a Ga vacancy with added 2 H near the interface of amorphous HfO₂ on amorphous InGa₃Zn₂O₈ (depth in a-InGa₃Zn₂O₈ = 3.0 Å, relative to interface 1) was studied in HISS (remark: one site in one model; a metastable level in HSE06; the passivant doesn't stay bonded at the defect; includes a wider rearrangement of the stack; an unsure charge correction; the same calculation in HSE06 missed its lab check), where its Fermi level above the amorphous InGa₃Zn₂O₈ VBM at which charge states +2 and +1 have equal formation energy equals 2.68 eV.

an O-vacancy complex with 2 N in place of 2 neighboring O, near the interface between amorphous Al₂O₃ and the amorphous InGa₃Zn₂O₈ beneath it (depth in a-Al₂O₃ = 0.7 Å, relative to interface 1) was studied in TASK (remark: one site in one model; the glass itself may hold the carrier; the same calculation in HSE06 missed its lab check), where its Fermi level above the amorphous InGa₃Zn₂O₈ VBM at which charge states +3 and +2 have equal formation energy equals 0.80 eV.